Calculated properties

amorphous InGaZnO4, O atom (neighbours Ga at 1.97 Å (which has 4 O), Zn at 2.03 Å (5 O), In at 2.09 Å (5 O), In at 2.33 Å (4 O); 2.39 Å from the defect) at an O vacancy (charge 0; the missing O was bonded to 1 In, 2 Ga and 1 Zn; nearest metals In at 1.6 Å, Zn at 2.0 Å, Ga at 2.3 Å, Ga at 2.5 Å and Ga at 2.8 Å) / LAK ΔSCF on r2SCAN geometries (remark: not checked against measurements; a learned potential made the glass) / ΔE<sub>B</sub>(O 1s) with respect to the pristine-film O average -0.18 eV